Simulation summary

## a shorted capacitor of polar (Pca21) Hf0.5Zr0.5O2 (001) between W(110) electrodes, 8 cation planes thick, ordered alloy, bcc W strained to fit the film, abrupt single-domain model, polarization counted from cubic fluorite, with Ta in place of all the outermost cations and 1/2 O added for each outermost cation at its top interface, at the bottom electrode
r2SCAN+rVV10 results
remark: this method missed its lab check; includes any change in the interface's bonding
change in the electron barrier on polarization switching (pointing away from the electrode minus toward it): -0.54 eV
effective screening length: -0.045 Å